Computed values

At the DFT-r2SCAN level, Cd4Mg2TeSSe4 (C2/m) (-2.25% biaxial strain parallel to (001)) shows an energy relative to the unstrained cell of 9.102 meV/atom and a mean in-plane stress, positive in tension of -2.956 GPa.

At the non-SCC DFTB (tight binding) level, β-cristobalite SiO2 (I-42d) (+2% uniaxial deformation along [110]) shows an energy relative to the unstrained cell of 0.860 meV/atom and a uniaxial stress, positive in tension of 0.987 GPa.

At the PET-OMAD-S (machine-learned potential) level, MgPb3SnS5 (R3m) (-3.6% uniaxial strain along [0001]) shows an energy relative to the unstrained cell of 4.710 meV/atom and a uniaxial stress, positive in tension of -1.658 GPa.

According to MACE-MPA-0 (machine-learned potential), InPdPtSc (F-43m) (-3.6% biaxial strain parallel to (111)) has an energy relative to the unstrained cell of 36.77 meV/atom and a mean in-plane stress, positive in tension of -9.436 GPa.

According to SG4, CdAg2GeSeTe3 (Cm) (+2% axial strain along [100] at fixed cross-section) has an energy relative to the unstrained cell of 2.260 meV/atom and a uniaxial stress, positive in tension of 1.257 GPa.

According to DFT-r2SCAN, kesterite-type SnZnCu2S4 (-1.2% biaxial strain parallel to (001)) has an energy relative to the unstrained cell of 1.553 meV/atom and a mean in-plane stress, positive in tension of -1.066 GPa.

At the DFT-HSE06 level, PbSi2CGe2 (P3m1) (+3% biaxial strain parallel to (11-20)) shows an energy relative to the unstrained cell of 21.65 meV/atom and a mean in-plane stress, positive in tension of 5.391 GPa.

At the DFT-r2SCAN level, In3Ru (P42/mnm) (+1.2% biaxial strain parallel to (110)) shows an energy relative to the unstrained cell of 3.503 meV/atom and a mean in-plane stress, positive in tension of 2.043 GPa.